Simulation summary

crystal, symmetry, functional, mean density of states in a window of roughly ±0.2 eV centred on E_F [states/eV per atom], mean carrier speed at the Fermi energy [10⁵ m/s], spin polarisation in the vicinity of the Fermi level [%], maximum local spin moment [Bohr magnetons]
Ni2CoPd, P-6m2, PW91, 1.268, 2.699, -70.97, 1.836